Calculated properties

At the r²SCAN level, the 9 O atoms (those within 4 Å of the defect) at interstitial H (charge -1; as H on metal; nearest metals In at 1.7 Å, Ga at 3.1 Å, Ga at 3.5 Å, Zn at 3.7 Å and Ga at 3.7 Å) in low-density amorphous structure of InGaZnO4 at 5.24 grams per cubic centimetre (remark: not checked against measurements; a learned potential made the glass; usually not the lowest form at this charge; without the cell's charged background, about 0.2 eV higher per unit of positive charge) shows a mean initial-state O 1s binding-energy shift (relative to the same atoms without the defect) of -0.14 eV.